Simulation summary

When C incorporated on the Ga sublattice in luzonite-type Ga3AlAs4 (ordered phase of the alloy) is calculated with DD-RSH-CAM, the nearest-neighbour C–As distance, charge state +1 is 2.09 Å, the distance of the C atom from the lattice site, charge +1 is 0.02 Å, the nearest-neighbour C–As distance, charge state 0 is 2.13 Å, the distance of the C atom from the lattice site, charge 0 is 0.01 Å, the nearest-neighbour C–As distance, charge state -1 is 1.98 Å and the distance of the C atom from the lattice site, charge -1 is 1.10 Å.